Calculations on Bi2Te2S (space group R-3m, no. 166) ((0001) in-plane biaxial strain of +2.4%) with PBE+D3(BJ) yield a lattice constant a of 4.349 Å, a lattice constant c of 28.57 Å, a density of 7.508 g/cm³, a mean distance to the nearest neighbour of 3.031 Å, a shortest distance from Te to its first shell of neighbours of 3.058 Å and a longest distance from Te to its first shell of neighbours of 3.058 Å. Experimentally, unstrained Bi2Te2S (tetradymite, R-3m) has a = 4.238, c = 29.589 Å and a density of 7.4 g/cm³.
With PBE+U, we obtain for In3Eu2Ca2Ge4 (space group C2/m, no. 12) a lattice constant a of 17.16 Å, a lattice constant b of 4.556 Å, a lattice constant c of 7.622 Å and a β of the conventional cell of 106.8 °.
Calculations on ScCdInO4 (space group R3m) (at 10 GPa) with DFT-PBEsol yield a lattice constant a of 3.389 Å, a lattice constant c of 27.27 Å, a density of 6.174 g/cm³, a mean distance to the nearest neighbour of 2.064 Å, a shortest distance from Cd to its first shell of neighbours of 2.116 Å and a longest distance from Cd to its first shell of neighbours of 2.144 Å.
Calculations on a sheet of SnSSe with DFT-PBEsol yield a lattice constant a of 3.728 Å, a lattice constant b of 6.445 Å, a mean distance to the nearest neighbour of 2.621 Å and a height between the outermost atoms of 3.240 Å.
With rev-vdW-DF2, we obtain for InB7N8 (space group Cmm2) a lattice constant a of 5.334 Å, a lattice constant b of 12.87 Å, a lattice constant c of 4.588 Å, a density of 3.191 g/cm³, a mean distance to the nearest neighbour of 1.497 Å and a shortest distance from B to its first shell of neighbours of 1.373 Å.
With DFT-PBE, we obtain for Mg2CdZn3O6 (space group P3m1) (+2% biaxial strain in the (11-20) plane) a lattice constant a of 3.129 Å, a lattice constant c of 15.57 Å, a density of 5.801 g/cm³, a mean distance to the nearest neighbour of 2.174 Å, a shortest distance from Cd to its first shell of neighbours of 2.360 Å and a longest distance from Cd to its first shell of neighbours of 2.384 Å.
Calculations on Al3PAs2 (space group Imm2, no. 44) with DFT-PBEsol yield a lattice constant a of 3.966 Å, a lattice constant b of 11.90 Å, a lattice constant c of 5.609 Å, a density of 3.284 g/cm³ and a mean distance to the nearest neighbour of 2.401 Å.
With DFT-PBE, we obtain for FeCo3 (space group Pm-3m, no. 221) a lattice constant a of 3.553 Å, a density of 8.616 g/cm³ and a mean distance to the nearest neighbour of 2.512 Å.